DFT results

| compound | symmetry | case | method | result |
|---|---|---|---|---|
| Mg3Ir2Ag | P4/mmm | - | r2SCAN | D(E) averaged from about 0.2 eV below to about 0.2 eV above EF 0.292 states/eV per atom; polarization-averaged intraband plasma energy 5.649 eV; in-plane Drude plasma frequency 5.699 eV; bare c-axis plasma frequency ωp,c 5.548 eV; orientationally averaged ρλ figure of merit 13.09 10⁻¹⁶ Ω m²; in-plane ρλ product 12.48 10⁻¹⁶ Ω m² |
| ordered SrAuGe0.5Si0.5 | P4mm | same cell size and shape as Sr2Rh2GeSi | r2SCAN | D(E) averaged from about 0.2 eV below to about 0.2 eV above EF 0.414 states/eV per atom; polarization-averaged intraband plasma energy 3.405 eV; in-plane Drude plasma frequency 3.727 eV; bare c-axis plasma frequency ωp,c 2.646 eV; orientationally averaged ρλ figure of merit 22.62 10⁻¹⁶ Ω m²; in-plane ρλ product 18.22 10⁻¹⁶ Ω m² |
| ZrC2 | P6/mmm | same cell size and shape as ZrB2 | LDA | D(E) averaged from about 0.2 eV below to about 0.2 eV above EF 0.307 states/eV per atom; mean carrier speed at the Fermi energy 8.343 10⁵ m/s |
| HfNb2C | Cmmm | - | PBEsol | D(E) averaged from about 0.2 eV below to about 0.2 eV above EF 0.535 states/eV per atom; mean carrier speed at the Fermi energy 3.510 10⁵ m/s; polarization-averaged intraband plasma energy 3.978 eV; orientationally averaged ρλ figure of merit 14.64 10⁻¹⁶ Ω m² |
| Nb2RuNi | P4/mmm | on the lattice of W2RuNi | PBEsol | D(E) averaged from about 0.2 eV below to about 0.2 eV above EF 0.798 states/eV per atom; mean carrier speed at the Fermi energy 5.522 10⁵ m/s; max. atomic spin moment ms 0.000 Bohr magnetons |
| VWCN | P3m1 | +0.8% uniaxial strain along [11-20] | OFR2 | D(E) averaged from about 0.2 eV below to about 0.2 eV above EF 0.200 states/eV per atom; mean carrier speed at the Fermi energy 2.722 10⁵ m/s |
| B2 FeSi | - | +2% (111) biaxial strain | rev-vdW-DF2 | D(E) averaged from about 0.2 eV below to about 0.2 eV above EF 0.347 states/eV per atom; strain energy Es 8.369 meV atom⁻¹; average in-plane stress (tensile positive) 6.609 GPa |
| FeCoB2 | Imm2 | same cell size and shape as FeRuB2 | OFR2 | D(E) averaged from about 0.2 eV below to about 0.2 eV above EF 0.692 states/eV per atom; mean carrier speed at the Fermi energy 2.402 10⁵ m/s; spin polarization near the Fermi level -1.53 %; max. atomic spin moment ms 0.859 Bohr magnetons |
| Ca2Rh3Cd | R-3m | - | PBEsol | D(E) averaged from about 0.2 eV below to about 0.2 eV above EF 0.926 states/eV per atom; polycrystalline shear modulus in the Voigt-Reuss-Hill approximation 43.28 GPa; isotropic Young's modulus in the Voigt–Reuss–Hill (VRH) scheme 115.1 GPa; C11 178.0 GPa; C12 95.02 GPa; C13 69.66 GPa |
| MoCoRh5In | Pmmm | - | PBEsol | D(E) averaged from about 0.2 eV below to about 0.2 eV above EF 0.847 states/eV per atom; spin polarization near the Fermi level -13.65 %; polycrystalline shear modulus in the Voigt-Reuss-Hill approximation 129.9 GPa; isotropic Young's modulus in the Voigt–Reuss–Hill (VRH) scheme 331.6 GPa; max. atomic spin moment ms 0.569 Bohr magnetons; Hill-averaged Poisson ratio 0.276 |
| BP | P6_3/mmc | - | LDA | D(E) averaged from about 0.2 eV below to about 0.2 eV above EF 0.249 states/eV per atom; mean carrier speed at the Fermi energy 10.45 10⁵ m/s; relative energy vs. the sphalerite-type polymorph 1157 meV atom⁻¹ |
| Ba2HgAuAs2 | P-6m2 | - | WC | D(E) averaged from about 0.2 eV below to about 0.2 eV above EF 0.653 states/eV per atom |